First-principles data

We ran LAK on r2SCAN geometries on an O atom (bonded to 2 In, 1 Ga and 1 Zn; 3.26 Å from the defect) at an O vacancy with one H 2.2 Å away (charge -1; as H on metal; the missing O was bonded to 1 In, 1 Ga and 1 Zn; the metals nearest to the vacant site are In at 1.6 Å, Ga at 1.7 Å, Zn at 2.5 Å, Zn at 2.7 Å and Ga at 3.7 Å) in amorphous InGaZnO₄ (remark: such values missed their lab check; a learned potential made the glass; metals trap two of the electrons, and in HSE06 such forms are almost never as stable as charge +1) and found that its electric quadrupole coupling constant C_Q of the O-17 nucleus is 3.57 MHz.
We ran CCSD(T)//ωB97X-D3(BJ) on the unimolecular gas-phase decomposition of La(NCO)₃ to La(NCO)₂ + NCO (remark: not checked against measurements) and found that its BDE(0 K) is 5.25 eV.